First-principles data

RPBE gives Lu6TaNbO14 (space group C2/m) (remark: doubtful: it includes the strain energy of another functional's geometry) a heat of formation of -3.17 eV atom⁻¹.

PBE+D3(BJ) gives a two-dimensional crystal of MgCdCl4 (space group P2/c) (1 layer) a heat of formation of -1.56 eV atom⁻¹.

MACE-MPA-0 (machine-learned potential) gives Zr10SiAsSb6 (space group P-31m) a heat of formation of -0.83 eV atom⁻¹.

LDA predicts that CdZnTe2 (space group P3m1) (remark: doubtful: it includes the strain energy of another functional's geometry) has a heat of formation of -0.23 eV atom⁻¹.

PBE gives CdZrO3 (cadmium zirconate) (space group R32) a heat of formation of -2.43 eV atom⁻¹.

rVV10 gives Ge3BrI5 (space group P3m1) a heat of formation of -0.74 eV atom⁻¹.

PBE gives Ni2PAsS2 (space group P21) a heat of formation of -0.34 eV atom⁻¹.

SevenNet-l3i5 (machine-learned potential) gives ThGe2 (thorium digermanide) (space group Cmmm) a heat of formation of -0.63 eV atom⁻¹.

MACE-MPA-0+D3(BJ) (machine-learned potential) gives AlTaN2O (space group Cc) (remark: doubtful: it relaxed to a cell whose proportions differ from the given one's by over 8%) a heat of formation of -1.65 eV atom⁻¹.

SevenNet-l3i5+D3(BJ) (machine-learned potential) gives HfZrTi2O8 (space group P-1) a heat of formation of -3.24 eV atom⁻¹.

PBE+D3(BJ)+SOC gives Al8Te2Se3S3 (space group P3m1) a heat of formation of -0.61 eV atom⁻¹.

PET-OMat-S (machine-learned potential) predicts that WCrSi4 (space group Cmmm) has a heat of formation of -0.32 eV atom⁻¹.

rev-vdW-DF2 predicts that a sheet of Hf3ZrS8 (space group P2/m) (1 layer) (remark: doubtful: it includes the strain energy of another functional's geometry) has a heat of formation of -1.68 eV atom⁻¹.

PBE predicts that Na2ClBr (space group R-3m) has a heat of formation of -1.75 eV atom⁻¹.

r2SCAN gives SrSnP (space group P4/nmm) a heat of formation of -0.87 eV atom⁻¹.

PBEsol gives Sc5AlN6 (space group P31m) a heat of formation of -1.82 eV atom⁻¹.

Experimentally, Li3N (P6/mmm) has a formation enthalpy of -164 kJ/mol. PBEsol gives α-lithium nitride a heat of formation of -0.43 eV atom⁻¹.

PET-MAD-S 1.6 (machine-learned potential) gives InBTeF4 (space group F-43m) a heat of formation of -2.15 eV atom⁻¹.

MACE-MPA-0+D3(BJ) (machine-learned potential) predicts that LuSbO3 (space group R-3) has a heat of formation of -2.67 eV atom⁻¹.

r2SCAN predicts that CdZn5S3Se3 (space group P3m1) has a heat of formation of -0.86 eV atom⁻¹.

PBE+D3(BJ) predicts that a two-dimensional crystal of TaRhTe4 (space group Pmn21) (1 layer) has a heat of formation of -0.25 eV atom⁻¹.

PBEsol predicts that In4SeS3 (space group Pm) has a heat of formation of -0.52 eV atom⁻¹.

LDA predicts that GeSb2Se2Te2 (space group R3m) has a heat of formation of -0.16 eV atom⁻¹.

PET-OMat-S (machine-learned potential) gives MgCr2Se4 (space group Fd-3m) a heat of formation of -0.74 eV atom⁻¹.